DFT results

At the PBEsol level, HfFe2Pd9 (space group P4/mmm, tetragonal) shows a polycrystalline shear wave velocity of 2.612 km/s and an elastic Debye temperature θD of 356.7 K.
According to PBEsol, LiVPt2 (space group P4/mmm, tetragonal) has an enthalpy of formation of -0.57 eV per atom.
At the r2SCAN0 level, Bi6O8S (space group R-3, rhombohedral) (at 10 GPa) shows a calculated direct gap Eg,dir of 3.717 eV.
According to MGGAC, Ga2AlB2N5 (space group R3m) has a calculated direct gap Eg,dir of 3.422 eV.
At the LDA level, ordered Ta0.5Nb0.5N (space group Imm2, orthorhombic) ((001)-plane biaxial strain: -1%) (remark: doubtful) shows a reciprocal of the direction-averaged inverse hole effective mass of 0.787 m₀.
At the r2SCAN+D3(BJ) level, C20H16Br4FeS8Se8 (space group P-1, triclinic) ((010)-plane biaxial strain: -2.4%) shows a magnetic moment per atom of 0.08 μB per atom.
According to PET-MAD-S 1.6 (machine-learned potential), CaLaAuSSe2 (space group Cmcm, orthorhombic) has a volume per atom of 25.1 Å3/atom.
At the PBEsol level, Y4Li2InGa (space group R-3m, rhombohedral) (at the lattice parameters of Y4Ag2InGa) shows a DOS near EF (about ±0.2 eV) of 0.795 states/eV per atom.
According to OFR2, B2 CoSi (ε_[111] = +0.5%, uniaxial) has a magnetic moment per atom of 0.35 μB per atom.
According to r2SCAN, Ba2Li3Se2Te2 (space group I4/mmm, tetragonal) has a volume per atom of 28.2 Å3/atom.
According to r2SCAN, Ba4Pd4Li3AuZn4 (space group R3m) has an elastic modulus C33 of 58.08 GPa, an elastic modulus C44 of 10.99 GPa, a Poisson's ratio (Voigt–Reuss–Hill average) of 0.337, a polycrystalline longitudinal sound velocity of 3.208 km/s, a polycrystalline shear wave velocity of 1.590 km/s and an elastic Debye temperature θD of 183.0 K.
According to PET-OMAD-S (machine-learned potential), NbMoCdC (space group P-3m1, trigonal) has an elastic modulus C44 of 67.14 GPa, a Poisson's ratio (Voigt–Reuss–Hill average) of 0.292, a polycrystalline longitudinal sound velocity of 5.179 km/s, a polycrystalline shear wave velocity of 2.809 km/s and an elastic Debye temperature θD of 380.2 K.
At the TPSS level, TaGe (space group P63/mmc) (remark: doubtful) shows a Fermi velocity averaged over the Fermi surface of 3.785 10⁵ m/s.
According to PBEsol, Y2Pt2Ga3 (space group C2/m) has an enthalpy of formation of -0.96 eV per atom.
At the r2SCAN+D3(BJ) level, NbMoSe4 (space group Amm2, orthorhombic) shows a calculated band gap of 0.00 eV.
At the r2SCAN level, Sc2BiS (space group R-3m) shows a lattice constant a of 3.902 angstrom, a c-axis length of 19.97 angstrom, a density of 6.262 g/cm3 and an average distance from each atom to its closest neighbor of 2.731 angstrom.
At the r2SCAN level, AlNbRu4Co2 (space group Pmm2, orthorhombic) shows a density of 10.06 g/cm3, an average distance from each atom to its closest neighbor of 2.618 angstrom, a lattice constant a of 3.734 angstrom, a cell length b of 3.755 angstrom, a c-axis length of 7.559 angstrom and an Al-site bond length averaged over the 12 nearest neighbours of 2.662 angstrom.
According to MACE-MPA-0 (machine-learned potential), VPd7Ge2 (space group I4/mmm, tetragonal) has a volume per atom of 16.0 Å3/atom.
According to r2SCAN, a free-standing 2D crystal of SnGeS3 (biaxial strain ε∥ = +3%) has an energy difference ΔE with respect to the unstrained lattice of 6.010 meV atom⁻¹ and a mean in-plane 2D stress (positive = tensile) of 0.942 N/m.
At the PBEsol level, TaW6Al (space group P4/mmm, tetragonal) shows a DOS near EF (about ±0.2 eV) of 0.731 states/eV per atom.
At the LAK level, TlKIn2O2 (space group Cm) (remark: doubtful: it includes the strain energy of another functional's geometry) shows an enthalpy of formation of -1.15 eV per atom.
According to HSE06@PBE, ordered WS0.75Se1.25 (space group Pm, monoclinic) has a calculated direct gap Eg,dir of 1.728 eV.
According to HSE06+BSE, zircon-type GdVO4 (ε_[110] = +1.5%, uniaxial) (remark: doubtful) has a binding energy Eb of the lowest-energy direct exciton of 1.355 eV and a 589 nm refractive index with excitonic contributions included of 2.148.
According to r2SCAN, Tl2BiO5 (space group C2/c, monoclinic) has an enthalpy of formation of -0.86 eV per atom.